BiGaF6 (R-3) | r2SCAN+D3(BJ)-ATM | lowest optical-branch frequency at the BZ center (negative for an imaginary mode): 105.3 cm-1 | ε∞ (isotropic average): 2.594 | direction-averaged n(0): 1.611 | ne − no: 0.020
orthorhombic Sc2ZnSb (No. 38) | PBEsol | lowest optical-branch frequency at the BZ center (negative for an imaginary mode): 80.58 cm-1 | total EPC strength λ: 0.298 | electron mean free path at room temperature: 4.928 nm
trigonal AlB2P3 (No. 156), lattice parameters set to AlB2As3 values | PBEsol | lowest optical-branch frequency at the BZ center (negative for an imaginary mode): 126.3 cm-1
orthorhombic MgZr2O5 (No. 63) | r²SCAN | lowest optical-branch frequency at the BZ center (negative for an imaginary mode): 83.06 cm-1 | lattice thermal conductivity at room temperature, averaged over x, y and z: 9.454 W/mK | average lattice thermal conductivity of the isotopically pure crystal at room temperature: 9.520 W/mK